Computed values

At the PBEsol level, the (001) surface of cadmium diarsenide in P4_12_12, No. 92 (15.5 Å film) shows a surface energy of 0.3 J/m2.
According to N12, the (10-11) surface of Pt3Cu2 in R-3m, No. 166 (9.4 Å film) has a density of states within about 0.2 eV of the Fermi level of 0.994 states/eV per atom.
According to LDA, the (11-20) surface of IrRhCoNi in R3m, No. 160 (7.9 Å film) has a density of states within about 0.2 eV of the Fermi level of 1.709 states/eV per atom, a spin polarisation near the Fermi level of -25.95 % and a largest spin moment on one atom of 1.805 μB.
At the r2SCAN+D3(BJ)-ATM level, the (010) surface of K2SrZn2S4 in C2/m, No. 12 (6.0 Å film) shows a surface energy of 0.7 J/m2.